DFT results

Calculations on Cl on O's site next to Si on Al's site in α-Al2O3 (space group R-3c) (charge -1, spin 1/2, about C1 symmetry, nucleus: Cl with 3 Al at 2.13 to 2.22 Å, part of the defect, 2.71 Å from the atom with the most spin) with r2SCAN on HSE06 geometries (remark: the sign means little, as η is near 1) yield a CQ(³⁵Cl) of 15.6 MHz.